Calculated properties

Q: What does optB88-vdW give for germanium-site bismuth (Bi_Ge) (site 2 of 3) in ordered Sn0.5Ge0.5Se (P3m1) (1 out of 9) (remark: doubtful: it includes the strain energy of another functional's geometry)?
A: The substitutional energy is 0.47 eV.

Q: What does r2SCAN+D3(BJ) give for Na substituting for Bi (site 2 of 2) in rhombohedral BaBiO3 (R-3) (1 in 8)?
A: The substitutional energy is -0.22 eV.

Task: estimate the r2SCAN+SOC result for selenium-site iodine (I_Se) (site 1 of 2) in scandium monoselenide (ScSe) (P63/mmc) (1 out of 16) (remark: doubtful: it includes the strain energy of another functional's geometry).
Answer: substitutional energy 2.88 eV

Q: What does PBEsol give for niobium-site cerium (Ce_Nb) in β-niobium hemicarbide (P-31m) (1 out of 18)?
A: The substitutional energy is 2.49 eV.

Q: What does PBEsol give for P substituting for N (site 2 of 4) in ZrTi2N3 (P-3m1) (1 in 24)?
A: The substitutional energy is 3.43 eV.

Q: What does r2SCAN give for calcium-site lanthanum (La_Ca) in calcium disilicide (CaSi2) (I41/amd) (1 out of 10)?
A: The substitutional energy is -0.98 eV.

Task: estimate the PBEsol result for scandium-site calcium (Ca_Sc) (site 1 of 3) in ordered Sc0.5Al0.5N (P4mm) (1 out of 12).
Answer: substitutional energy 4.21 eV

Task: estimate the r2SCAN result for platinum-site ruthenium (Ru_Pt) in Rh-Pt-Ni-Ga compound RhPtNiGa (F-43m) (1 out of 8).
Answer: substitutional energy 0.44 eV

Q: What does HSE06 give for scandium-site gold (Au_Sc) in zircon scandium orthovanadate (1 out of 6)?
A: The substitutional energy is 12.09 eV.

Q: What does HSE06 give for arsenic-site gallium (Ga_As) in ordered Sc5Sb1.5As1.5 (P-62m) (1 out of 6)?
A: The substitutional energy is 1.13 eV.

Task: estimate the HSE06 result for germanium-site zinc (Zn_Ge) (6-fold site) in tantalum germanide Ta10Ge7 (P-31m) (1 out of 14).
Answer: substitutional energy 0.88 eV

Q: What does r2SCAN give for platinum-site iron (Fe_Pt) (next to 12 Cu) in Pt-Ag-Cu compound Pt3AgCu8 (Pmmm) (1 out of 12)?
A: The substitutional energy is 1.31 eV.

Q: What does r2SCAN give for tellurium-site sulfur (S_Te) in Ag2Al2Se3Te (C2) (1 out of 4)?
A: The substitutional energy is -0.92 eV.

Q: What does r2SCAN+D3(BJ)-ATM give for selenium-site antimony (Sb_Se) (3-fold site) in Bi2Se3O10 (C2/c) (1 out of 6)?
A: The substitutional energy is -0.43 eV.

Q: What does r2SCAN give for germanium-site antimony (Sb_Ge) in Mg2AgGeTe4 (I-42m) (1 out of 5)?
A: The substitutional energy is 0.14 eV.

Task: estimate the HSE06 result for ruthenium-site copper (Cu_Ru) in Sr-Ru-Ir-Ga compound SrRuIr2Ga4 (R-3m) (1 out of 4) (remark: doubtful: it includes the strain energy of another functional's geometry).
Answer: substitutional energy 0.64 eV